According to DFT-r2SCAN, ScAlN2 (space group C2/m) has a lowest optical-branch frequency at the BZ center (negative for an imaginary mode) of 180.3 1/cm, an average electronic part of the relative permittivity of 7.165 and a long-wavelength refractive index n_∞ averaged over polarisation directions of 2.677.
According to PET-OMat-S+D3(BJ) (machine-learned potential), WMoSe₄ (space group P6̄m2, no. 187) (+1.5% biaxial (0001) strain at constant perpendicular cell length) has a lowest optical-branch frequency at the BZ center (negative for an imaginary mode) of 22.05 1/cm.
At the PBE+D4 level, zincblende GaSb (+2.4% isotropic strain within the (110) plane) (remark: doubtful: the pseudopotential, basis or grid may have caused an error) shows a lowest optical-branch frequency at the BZ center (negative for an imaginary mode) of 214.8 1/cm.
At the PET-MAD-S 1.6 (machine-learned potential) level, Sb₃Se₂S (space group P3̄m1, no. 164) shows a lowest optical-branch frequency at the BZ center (negative for an imaginary mode) of 45.67 1/cm.
At the MACE-MPA-0 (machine-learned potential) level, CsMoIn₂F₆ (space group Fm3̄m, no. 225) shows a lowest optical-branch frequency at the BZ center (negative for an imaginary mode) of -115.4 1/cm.
At the PET-OMAD-S (machine-learned potential) level, Ge3C5 (space group P-43m) (on the lattice of Si3C5) shows a lowest optical-branch frequency at the BZ center (negative for an imaginary mode) of 227.4 1/cm.
At the PET-OMAD-S (machine-learned potential) level, AlGaP2 (space group P-4m2) (-0.75% uniaxial strain along [110]) shows a lowest optical-branch frequency at the BZ center (negative for an imaginary mode) of 110.7 1/cm.
According to r²SCAN+D3(BJ)-ATM, K₃TaO₈ (space group I4̄2m, no. 121) (+1.5% biaxial (001) strain at constant perpendicular cell length) has a lowest optical-branch frequency at the BZ center (negative for an imaginary mode) of 42.63 1/cm, an average electronic part of the relative permittivity of 2.587, a long-wavelength refractive index n_∞ averaged over polarisation directions of 1.609 and a double refraction (n_e − n_o) of 0.019.
At the PET-OMat-S (machine-learned potential) level, zincblende ZnS (+3% isotropic strain within the (001) plane) shows a lowest optical-branch frequency at the BZ center (negative for an imaginary mode) of 245.1 1/cm.
According to DFT-PBE, OsSe₂ (space group Pa3̄, no. 205) has a lowest optical-branch frequency at the BZ center (negative for an imaginary mode) of 116.2 1/cm.
According to RPBE, Hg₄SeTe₃ (space group P3m1, no. 156) has a lowest optical-branch frequency at the BZ center (negative for an imaginary mode) of 17.02 1/cm.
According to PET-OMAD-S+D3(BJ) (machine-learned potential), CaCdF₄ (space group P4/mmm, no. 123) has a lowest optical-branch frequency at the BZ center (negative for an imaginary mode) of 119.5 1/cm.
According to MACE-MPA-0 (machine-learned potential), MgCuZn₄O₆ (space group P3m1, no. 156) has a lowest optical-branch frequency at the BZ center (negative for an imaginary mode) of 43.47 1/cm.
At the MACE-MPA-0 (machine-learned potential) level, CdHgSSe (space group R3m) (-1.5% uniaxial strain along [0001], other dimensions held) shows a lowest optical-branch frequency at the BZ center (negative for an imaginary mode) of 24.71 1/cm.
According to DFT-PBE, theta-TaN (space group P-6m2) has a lowest optical-branch frequency at the BZ center (negative for an imaginary mode) of 516.4 1/cm.
According to DFT-r2SCAN, epsilon-FeSi has a lowest optical-branch frequency at the BZ center (negative for an imaginary mode) of 231.9 1/cm.